DFT results

rhombohedral zinc metastannate [R3m, #160] | DFT-PBEsol | E_form: -1.48 eV per atom